When the (110) surface of Ti₃Ru₂Au intermetallic (P4/mmm) (8.6 Å slab) is calculated with PBEsol, the work function is 4.54 eV.

When the (100) surface of HfTaNb intermetallic (I4mm) (5.0 Å slab) is calculated with PBEsol, the work function is 3.65 eV.

We ran HSE06 on the (11-20) surface of BaGa (P63/mmc) (11.2 Å film) and found that its work function is 2.60 eV.

We ran r2SCAN on the (100) surface of ScAu₈Ga₂ intermetallic (P-1) (9.9 Å slab) and found that its work function is 4.78 eV.

When the (100) surface of Sr₂Ni₃ intermetallic (Immm) (4.2 Å slab) is calculated with PBEsol, the work function is 2.84 eV.

We ran r2SCAN on the (001) surface of YZn2Sn2 (Cmcm) (6.5 Å film) and found that its work function is 4.18 eV.

We ran r2SCAN on the (110) surface of RuFeRhGa intermetallic (F-43m) (4.2 Å slab) (remark: doubtful) and found that its work function is 4.66 eV.

When the (001) surface of CoPt₂ intermetallic (Cmcm) (9.5 Å slab) is calculated with PBEsol, the work function is 5.38 eV.

When the (110) surface of Pd₃Cu₂ intermetallic (P4/mmm) (7.7 Å slab) is calculated with HSEsol, the work function is 5.10 eV.

When a slab model of the (0001) surface of NiCu₂Al₂ intermetallic (around 10 Å in thickness, indices relative to the ordered structure's axes, outermost Al exchanged for Mn) is calculated with HSE12s (remark: doubtful), the work function is 4.51 eV.

When the (010) surface of Sc₆GeTe₅ (C2/m) (12.2 Å slab) is calculated with HSEsol, the work function is 3.23 eV.

We ran optB88-vdW on the (010) surface of calcium gold tin nitride (Ca₄AuSnN₂) (Amm2) (7.0 Å slab) and found that its work function is 3.05 eV.

We ran optPBE-vdW on the (100) surface of Ti₂W₂CN (I-4m2) (6.3 Å slab) and found that its work function is 4.21 eV.

When the (001) surface of chromium hafnium carbide (Cr₂Hf₂C₃) (C2/m) (14.5 Å slab) is calculated with r2SCAN (remark: doubtful), the work function is 4.00 eV.

When the (110) surface of Heusler HfNi₂Al (6.4 Å slab) is calculated with PBEsol, the work function is 4.03 eV.

We ran N12 on the (110) surface of TaRh8 (I4/mmm) (11.4 Å film) and found that its work function is 4.52 eV.